hexagonal SrCuSb (P6_3/mmc), arsenic on the antimony site (As_{Sb}), 1 in 8 by r2SCAN (remark: doubtful) → substitution energy -0.2 eV